Calculated properties

| formula | space group | system | method | remark | result |
|---|---|---|---|---|---|
| fluorinated silicate glass (SiOF) containing 7 at.% F (Si₃₆F₈O₆₈ cell) | - | one Kr atom, at one cell's bottleneck, in a ring of 10 Si and 10 O atoms, centred 1.65 Å from the nearest atom of the undisturbed glass, closest contact Kr to F 2.71 Å, at the transition state | r²SCAN+rVV10 | the glass is a bond-switching model | Bader charge of Kr 0.03 e; largest displacement of an atom of the glass 1.09 Å; strain energy of the glass 0.75 eV |
| Si2N2O | Cmc21 | B on Si's site next to N on O's site, in its lowest form at each charge | HSE06 hybrid DFT | not checked against measurements | relaxation volume (charge 0) -5.9 Å³ |
| ZrO₂ (polar orthorhombic, No. 29) doped with Al and Ta on 6.25% and 6.25% of the cation sites respectively | - | polar-phase (001) in-plane lattice, ε∥ = 0%, this phase in its lowest-energy epitaxial orientation, single quasirandom Zr₂₈Al₂Ta₂O₆₄ supercell | r²SCAN+rVV10 | not checked against measurements | energy relative to the polar Pca21 film 0.0 meV per formula unit |
| silanol-terminated SiO₂ (α-cristobalite, (101) face) with 4.9 single ≡Si–OH sites per nm² | - | C atom (in C8H17CoN2; bonded to 3 H and C; C-C 1.52 Å; one of 4 alike) of the adsorbed product of the step O-H* + Co(iPr-amd)2 → O-Co(iPr-amd)* + HiPr-amd (iPr-amd = N,N'-diisopropylacetamidinato), adsorbed at an areal density of 0.61/nm² | HSE06 ΔSCF on r²SCAN+rVV10 geometries | its lab check passed, but had no case like this; the product may have lower forms | core-level C 1s binding energy (from the vacuum level of the adsorbate-free surface, calibrated to one measured line) 290.09 eV |
| the reaction RuCl4* → RuCl3* + Cl* on Ru/Si-terminated CsCl-type RuSi(110) precovered with 14.4 Si per nm² | - | 0.97 nm² cell | optB88-vdW//rev-vdW-DF2 | the same calculation in rev-vdW-DF2 missed its lab check on clean surfaces' barriers; no saddle was found on the path; further bonds break past the saddle | energy of the proposed path's top above the adsorbed reactant 2.96 eV; energy of the proposed path's top relative to the gas-phase reactant -1.27 eV |
| rutile GeO₂ | - | Au-for-Ge substitution, charge 0, spin 1/2, about C2h symmetry, nucleus: Ge with 6 O at 1.82 to 1.93 Å, 2.94 Å from the atom with the most spin, mean of 2 alike | HSE06 hybrid DFT | - | quadrupole coupling eQVzz/h of ⁷³Ge -26.1 MHz; field-gradient asymmetry η 0.68; net spin on the atom (in its Voronoi cell) -0.001 electrons; net s spin on the atom (in its PAW sphere) -0.002 electrons |
| In2O3 (Ia-3) with Zr on 1.56% of the In sites (4.8×10²⁰ cm⁻³) | - | periodic array of neutral dopants, site beside 6 O, at the undoped r2SCAN lattice, site symmetry 2, no spin-orbit coupling | TASK on r²SCAN geometries | the same calculation in HSE06 missed its lab check; another form is close in energy, and other methods may prefer it | rise of the absorption edge (undoped host with as many electrons in rigid bands) 0.768 eV; optical effective mass (undoped host with as many electrons in rigid bands) 0.345 m_e; unscreened plasma energy (undoped host with as many electrons in rigid bands) 1.38 eV |
| an extra C atom in amorphous Ti35Al15N50 | - | in one cell, at the highest saddle of the easiest endless path, with nearby atoms N 1.41, N 1.41, Ti 2.08, Ti 2.24, Ti 2.51 Å away | r2SCAN meta-GGA | a learned potential made the glass; no mode is imaginary here, as the unstable one also moves the host | vibrational frequency of C in the fixed host (lowest of three modes) 427 cm⁻¹; vibrational frequency of C in the fixed host (middle of three modes) 792 cm⁻¹; vibrational frequency of C in the fixed host (highest of three modes) 903 cm⁻¹ |
| Cl-terminated m-HfO₂(-111) (9.2 Cl nm⁻²) | - | ligand transfer Cl* + Zn(CH3)2 → CH3* + ZnCl(CH3), which hands CH3 to a top Hf atom (originally bonded to 4 O and 3 Cl), 1.31 nm² surface cell | ωB97M-V//r²SCAN+rVV10 | not checked against measurements; a far lower form of the product probably exists; includes the strain of a crowded layer | reaction energy (from the separated reactants to the adsorbed products, before desorption) 0.51 eV |
| O vacancy near the a-Al₂O₃/monolayer-MoS₂ interface | - | 3-coordinated site (all Al) in amorphous Al₂O₃, 2.6 Å away from interface 2 | r²SCAN+rVV10 | one site in one model; one charge is only metastable; the same calculation in HSE06 missed its lab check | transition level above valence band of monolayer MoS2 (+1/0) 1.81 eV |
| Zn/W co-substituted anatase TiO₂ with 1 Zn and 1 W on the Ti sublattice per 16 f.u. | - | most stable arrangement identified, unstressed, Pmm2 (No. 25), ideal anatase frame with a ≤ b | PBEsol on r²SCAN+rVV10 geometries | not checked against measurements | mean Born effective charge of W along a 8.20 e; mean Born effective charge of W along b 6.58 e; mean Born effective charge of W along c 7.30 e; mean Born effective charge of O along a -3.19 e; mean Born effective charge of O along b -3.12 e; mean Born effective charge of O along c -2.73 e |
| HfN | Fm-3m | vacancy-assisted Ge migration, at a N lattice site with a paired N vacancy, rich limits bounded by the pure elements or by spontaneously forming vacancies, no competing compounds included | PBEsol on r²SCAN geometries | the same calculation in r2SCAN missed its lab check; diffusion in real samples may be far faster | activation energy of diffusion with equilibrium vacancies (Hf-rich) 3.49 eV; activation energy of diffusion with equilibrium vacancies (N-rich) 5.38 eV |